cotunnite (lead dichloride)
functional: r2SCAN
longest Cl–neighbour distance in the first coordination sphere: 3.123 angstrom

AuTe2Cl [No. 63], -0.5% uniaxial strain parallel to [100]
functional: PBE
longest Cl–neighbour distance in the first coordination sphere: 3.657 angstrom
average transverse strain: 0.155 %

HfZrBr4Cl4 [P2], +1.5% uniaxial strain along [100]
functional: PBE+D3(BJ)
longest Cl–neighbour distance in the first coordination sphere: 2.640 angstrom
average transverse strain: -0.360 %

zirconium chloride [No. 13], ε_biax = +1.5% in the (010) plane
functional: PBE+D3(BJ)
longest Cl–neighbour distance in the first coordination sphere: 2.675 angstrom
perpendicular strain ε⊥ along the (010) normal: -1.035 %

NaSbBr2Cl2 [Pm], +3% biaxial strain in the (100) plane
functional: PBE+D3(BJ)
longest Cl–neighbour distance in the first coordination sphere: 2.975 angstrom
perpendicular strain ε⊥ along the (100) normal: -2.973 %

hydrophilite (calcium dichloride), ε_biax = -2.4% in the (010) plane
functional: PBE
longest Cl–neighbour distance in the first coordination sphere: 2.778 angstrom
perpendicular strain ε⊥ along the (010) normal: 2.567 %

Rb2Au2I5Cl [No. 8], ε_biax = -3% in the (100) plane
functional: r2SCAN
longest Cl–neighbour distance in the first coordination sphere: 2.357 angstrom
perpendicular strain ε⊥ along the (100) normal: 1.551 %

ZrPtAs2Cl2 [No. 10], at 1.5 GPa
functional: r²SCAN+D3(BJ)
longest Cl–neighbour distance in the first coordination sphere: 2.551 angstrom
relative volume change: -2.736 %

AgInAsCl [No. 24], ε_biax = -0.5% in the (001) plane
functional: PBEsol
longest Cl–neighbour distance in the first coordination sphere: 2.802 angstrom

La3Ga2Al2Cl [No. 8], +0.8% uniaxial strain parallel to [010]
functional: PBEsol
longest Cl–neighbour distance in the first coordination sphere: 3.100 angstrom
average transverse strain: -0.181 %

Bi4O4Cl3Br [No. 38], ε_biax = -3% in the (001) plane
functional: PBE+D3(BJ)
longest Cl–neighbour distance in the first coordination sphere: 4.055 angstrom
perpendicular strain ε⊥ along the (001) normal: 4.825 %

iron(III) oxychloride [No. 13], -1% uniaxial strain parallel to [100]
functional: rev-vdW-DF2
longest Cl–neighbour distance in the first coordination sphere: 2.344 angstrom
average transverse strain: 0.337 %

Os2P2NCl [No. 7], -1.5% uniaxial strain parallel to [010]
functional: LDA
longest Cl–neighbour distance in the first coordination sphere: 2.344 angstrom
average transverse strain: 0.321 %

arsenous chloride [No. 19], -1% uniaxial strain parallel to [001]
functional: r²SCAN+D3(BJ)
longest Cl–neighbour distance in the first coordination sphere: 2.198 angstrom
average transverse strain: 0.261 %

Cs2Tl2Br3Cl3 [No. 42], -1.6% uniaxial strain parallel to [010]
functional: r2SCAN
longest Cl–neighbour distance in the first coordination sphere: 2.983 angstrom
average transverse strain: 0.305 %

Cs4As3Cl3 [No. 8], ε_biax = -1% in the (001) plane
functional: r2SCAN
longest Cl–neighbour distance in the first coordination sphere: 3.603 angstrom